Simulation summary

An O atom (bonded to 1 In, 1 Ga and 2 Zn; 3.85 Å from the defect) at interstitial H (charge -1; as H on metal; nearest metals Zn at 1.7 Å, Zn at 1.9 Å, In at 2.2 Å, Ga at 2.7 Å and Ga at 3.1 Å) in non-crystalline InGaZnO4 formed by cooling at 3 kelvin per picosecond was studied in HSE06 on r2SCAN geometries (remark: such values missed their lab check; a learned potential made the glass; usually not the lowest form at this charge; includes a lasting rearrangement of the glass), where its quadrupole coupling C_Q of ¹⁷O equals 2.69 MHz.